DFT results

Calculations on Mg2Hg2ZnTe5 [I-4m2] (+2% biaxial strain in the (001) plane, other dimensions held) with r2SCAN yield an electron effective mass m* of 0.09 m_e.

With r2SCAN+D3(BJ), we obtain for Sb2Te3 [P2_1/m] an electron effective mass m* of 0.08 m_e.